Task: estimate the RPBE on r2SCAN geometries result for vacancy-mediated Os diffusion in Al$_{2}$Au [Fm$\bar{3}$m, no. 225] (on Al's site, paired with a vacancy of Al, rich limits set by the pure elements or spontaneous vacancies, ignoring other compounds) (remark: the same calculation in r2SCAN missed its lab check; diffusion in real samples may be far faster).
Answer: diffusion activation energy at the equilibrium vacancy concentration under Au-rich conditions 1.47 eV and diffusion activation energy at the equilibrium vacancy concentration under Al-rich conditions 2.10 eV

Q: What does HSE06-D3(BJ)//r2SCAN+rVV10 give for the etch step HCl(g) → Cl (on 2 Zr) + H (on 1 O), with the surface's O-Zr formed (HCl splitting its H-Cl bond, starting over Zr and O) on bare (001)-oriented monoclinic ZrO$_{2}$ surface (1.07 nm² cell) (remark: the surface is metastable, as it has a lower form)?
A: The theoretical electronic band gap of the thin slab prior to the step, with surface states included is 5.05 eV, the HOMO level of the slab before the etch step (E$_{vac}$ = 0) is -8.05 eV, the LUMO level of the slab before the etch step (E$_{vac}$ = 0) is -3.00 eV and the theoretical post-reaction thin-slab bandgap (products adsorbed, surface states included) is 4.75 eV.

Q: What does PW6B95-D3(BJ)//ωB97X-D3(BJ) give for the formation of Nb(CH$_{2}$)(CH$_{3}$)$_{2}$Cl$_{2}$ and HCl from Nb(CH$_{3}$)$_{3}$Cl$_{2}$ and a free Cl atom via gas-phase abstraction (remark: the same calculation in ωB97M-V missed its lab check on transition metals' reaction enthalpies; a species has a lower, rearranged form)?
A: The Δ$_{r}$H(298 K) is -29.2 kJ mol⁻¹.

Q: What does harmonic transition-state theory on rev-vdW-DF2 give for the reaction HfCp(NH)* → Hf(NH)* + (Cp)* on Hf/N-terminated HfN(100) (remark: this method missed its lab check on barriers)?
A: The log10 k$_{fwd}$ (s⁻¹) at 200 °C is -3.5, the log10 k$_{fwd}$ (s⁻¹) at 300 °C is -0.6, the log10 k$_{fwd}$ (s⁻¹) at 400 °C is 1.4 and the log10(k$_{rev}$/s⁻¹) at 300 °C, per site at unit coverages is 7.0.

Task: estimate the HSE06 on r2SCAN+rVV10 geometries result for layered hexagonal (held flat) AlN with Mg on 8.33% of the cation sites and Ti on 8.33% of the cation sites (clamped to the wurtzite phase's (0001) plane at -1% biaxial strain, one quasi-random Al40Mg4Ti4N48 cell) (remark: not checked against measurements).
Answer: ΔE relative to the wurtzite film 391.1 meV per formula unit

Task: estimate the HISS result for S incorporated on the N sublattice in AlN (net spin 0 μB at charge +1 and 1 μB at charge 0) (remark: from an extrapolated curve; such values missed their lab check).
Answer: ΔE$_{rel}$ at q = 0, initial geometry q = +1 1.31 eV and Huang–Rhys factor in charge state 0, starting from the geometry of charge state +1 21

Q: What does PBEsol at r2SCAN's lattice give for P incorporated on the Ge sublattice next to Y incorporated on the Ge sublattice in alpha-quartz GeO$_{2}$ [P3$_{1}$21, no. 152] (charge 0, C1 symmetry)?
A: The average distance between the defect P atom and 2 neighboring O atoms is 1.528 Å.

Q: What does RPBE on r2SCAN geometries give for the Sb recoil in GaSb [F$\bar{4}$3m, no. 216] (bonded to 4 Ga, 144-atom cell at 0 K, kicked along [-0.08 -1 -0.75], 33° from pointing at a bonded neighbour, on a line that passes 0.7 Å from the Sb atom 4.3 Å ahead, one trajectory after a recoil of 17.2 eV) (remark: not checked against measurements)?
A: The trajectory's peak potential energy above that of the defect-free crystal is 11.63 eV.

Q: What does HSE give for Co incorporated on the Ti sublattice in rutile TiO$_{2}$ (charge -2, spin 3/2, about D2h symmetry, nucleus: O with 3 Ti at 1.95 to 1.97 Å, 4.53 Å from the atom with the most spin, mean of 2 alike)?
A: The ¹⁷O isotropic hyperfine coupling constant is -0.18 MHz, the anisotropic ¹⁷O hyperfine coupling constant b (A∥ = a + 2b) is -0.18 MHz, the C$_{Q}$(¹⁷O) is 1.59 MHz, the EFG asymmetry (V$_{xx}$ − V$_{yy}$)/V$_{zz}$ is 0.65 and the net spin within the atom's Voronoi cell is 0.002 electrons.

Q: What does r2SCAN+rVV10 give for clean Si$_{0.5}$Ge$_{0.5}$(100)-p(2×2) with asymmetric dimers after uptake of 13.1 H/nm² (1.23 nm² cell) (remark: a rebuilt layer, which a real surface needn't reach; one random arrangement of the alloy; this method missed its lab check on level shifts)?
A: The shift of the vacuum level from the unmodified surface, relative to the potential deep in the slab is -0.31 eV.

Task: estimate the LAK on r2SCAN geometries result for an O atom (of a hydroxyl; neighbours Ga at 1.96 Å (which has 5 O), In at 2.23 Å (6 O); H at 0.971 Å; 0.97 Å from the defect) at interstitial H (charge +1; as a hydroxyl; nearest metals Ga at 2.5 Å, Ga at 2.7 Å, Ga at 2.7 Å, In at 2.7 Å and Ga at 3.3 Å) in amorphous InGaO_x (In/Ga = 1/2) (remark: such values missed their lab check; a learned potential made the glass; the sign means little, as η is near 1).
Answer: C_Q (e²qQ/h) of ¹⁷O -7.15 MHz and electric-field-gradient (EFG) asymmetry η 0.86

Task: estimate the r²SCAN result for the (21$\bar{3}$4) TB in h.c.p. Hf.
Answer: site-to-nucleus distance of the largest interstitial site 2.39 Å

Q: What does r²SCAN give for an O atom (bonded to 3 In; 3.19 Å from the defect) at an O vacancy with one H 3.2 Å away (charge -1; as H on metal; the missing O was bonded to 1 In and 2 Ga; the metals nearest to the vacant site are In at 1.7 Å, Ga at 1.7 Å, Ga at 2.2 Å, Ga at 2.6 Å and Ga at 3.5 Å) in amorphous In-Ga oxide (In:Ga = 1:1) (remark: not checked against measurements; a learned potential made the glass; metals trap two of the electrons, and in HSE06 such forms are almost never as stable as charge +1; includes a lasting rearrangement of the glass; without the cell's charged background, about 0.2 eV higher per unit of positive charge; with the core hole its sign may differ)?
A: The initial-state O 1s binding energy relative to the average for oxygen in the defect-free film is -0.61 eV and the O 1s binding energy shift in the initial-state approximation, relative to the same atom without the defect is -0.31 eV.

Q: What does r2SCAN with HSE06 band edges give for interstitial Pt in GaP (with the pure elements as reservoirs) (remark: a lower state may be missing; not checked against measurements)?
A: The midgap formation energy is 2.01 eV and the most stable charge state with the Fermi level at midgap is 0.00 e.

Task: estimate the harmonic transition-state theory on RPBE//rev-vdW-DF2 result for the reaction Rh(EtCp)(cod)* → Rh(cyclo[CCH2CH2CHCHCH2CH2CH])(EtCp)* + H* on Rh(211) precovered with 11.2 H per nm² (1.78 nm² cell, cod: 1,5-cyclooctadiene) (remark: the barrier may be too high, as the path starts above the reactants' lowest state; may be too fast, as any rise to the separated fragments isn't counted).
Answer: common logarithm of the reaction probability per surface collision from the gas phase at 300 °C, layer blocking not included -25.9

Task: estimate the LDA result for the polar Pca2₁ phase of HfO$_{2}$ with 6.25 cat.% Lu and compensating vacancies on 1.56% of O sites ((111) film at +2% biaxial strain, one quasi-random Hf30Lu2O63 cell, single domain, axis 1 the long one and 3 along the polarization as counted from fluorite) (remark: not checked against measurements).
Answer: effective piezoelectric coefficient d$_{33}$,f of a clamped film along the film normal 0.66 pm/V